First-principles data

Formula & System & Method & Remark & Lowest-formation-energy charge state across the whole amorphous InGaZnO$_{4}$ band gap [e] \\
\hline
V_O + 2 F near the a-SiO$_{2}$/a-InGaZnO$_{4}$ interface & 1.6 Å into the amorphous SiO2 from interface 1 & hybrid DFT (HSE06) & one site in one model; shallow levels aren't counted & 0.00 \\
V_O + 2 H near the a-Al$_{2}$O$_{3}$/a-InGaZnO$_{4}$ interface & 0.6 Å into the amorphous Al2O3 from interface 1 & hybrid DFT (HSE06) & one site in one model; shallow levels aren't counted; the passivant doesn't stay bonded at the defect & 4 \\